Task: estimate the r2SCAN result for MgPd4P2 in Cmmm.
Answer: real part of the dielectric function at 633 nm -5.3 and imaginary dielectric function ε_2(633 nm) 14

Task: estimate the r2SCAN result for LaOs4As12 in Im-3, No. 204.
Answer: real part of the dielectric function at 633 nm 20 and imaginary dielectric function ε_2(633 nm) 13

Q: What does r2SCAN give for ZrGa3Al2 in Cmmm, No. 65?
A: The real part of the dielectric function at 633 nm is -5.0 and the imaginary dielectric function ε_2(633 nm) is 27.

Q: What does r2SCAN give for Pt12AgIn3 in P4/mmm, No. 123?
A: The real part of the dielectric function at 633 nm is -9.1 and the imaginary dielectric function ε_2(633 nm) is 30.

Task: estimate the r2SCAN result for LaPdGaGe2 in I-4m2, No. 119.
Answer: real part of the dielectric function at 633 nm 2.4 and imaginary dielectric function ε_2(633 nm) 22

Task: estimate the r2SCAN result for CuS in P6_3mc, No. 186.
Answer: real part of the dielectric function at 633 nm -5.6 and imaginary dielectric function ε_2(633 nm) 1.2

Task: estimate the r2SCAN result for Zr3Al5 in I4/mmm, No. 139.
Answer: real part of the dielectric function at 633 nm 2.2 and imaginary dielectric function ε_2(633 nm) 28

Q: What does r2SCAN give for Sr2Au4InSn3 in P-4m2, No. 115?
A: The real part of the dielectric function at 633 nm is -7.1 and the imaginary dielectric function ε_2(633 nm) is 17.

Q: What does r2SCAN give for MgPt2Cu in Cmmm, No. 65?
A: The real part of the dielectric function at 633 nm is -3.6 and the imaginary dielectric function ε_2(633 nm) is 18.

Q: What does r2SCAN give for Mn3Fe3Ge2 in P-6m2, No. 187?
A: The real part of the dielectric function at 633 nm is 0.69 and the imaginary dielectric function ε_2(633 nm) is 24.

Task: estimate the r2SCAN result for Sc6As3P2S in C2/m, No. 12.
Answer: real part of the dielectric function at 633 nm 10 and imaginary dielectric function ε_2(633 nm) 11

Q: What does r2SCAN give for Hf6BAs2 in P-62m, No. 189?
A: The real part of the dielectric function at 633 nm is 3.2 and the imaginary dielectric function ε_2(633 nm) is 29.